Computed values

(11-20) surface of α-AlF3, reaction Al* + 3 F* + HCl(g) → Al vacancy + AlF2Cl(g) + HF(g) at a top Al atom (originally bonded to 5 F), A = 1.39 nm² per surface cell
functional: ωB97M-V//r²SCAN+rVV10
remark: r2SCAN+rVV10 missed its lab check on which materials etch
overall reaction energy per atom removed: 4.27 eV